Calculated properties

Compound, Symmetry, Case, Functional, Remark, Net moment [μB/atom]
YbCr2Si2, I4/mmm, -, PBEsol+SOC, 4f moments left out, 0.08
FePd2Cu, -, "thin (100)-oriented layer, t_film ≈ 8 Å, surface ∥ parent {110}_tet, Zn replacing the outermost Cu", PBEsol, -, 0.92
IrCo2Ni, P-6m2, "(11-20) surface plane, 6.5 Å slab", LDA, -, 1.12
Fe5Ir, P4/mmm, -, PBEsol, -, 1.92
KNaEuNbO5, P4/nmm, -, PBEsol, -, 0.67
Zr5MnSb2, I4/mcm, "(100) surface plane, 11.0 Å slab", PBEsol, -, 0.07
Co2PtNi4, Imm2, "(010) surface plane, 7.0 Å slab", AM05, -, 0.98
GdCuOSe, P4/nmm, "(100) surface plane, 3.9 Å slab", PBEsol, -, 1.75
Fe2TlSe2, I4/mmm, -, r²SCAN, doubtful: it relaxed to a cell whose proportions differ from the given one's by over 8%, 1.40
UMn4P2, P42/mnm, "(100) surface, 7.0 Å film", PBEsol, doubtful, 0.45
MnSb2O6 (manganese(II) antimonate), P-31m, "(11-20) surface plane, 7.8 Å slab", r²SCAN, -, 0.56
RuCrO4, Cmmm, -, r²SCAN, doubtful, 0.28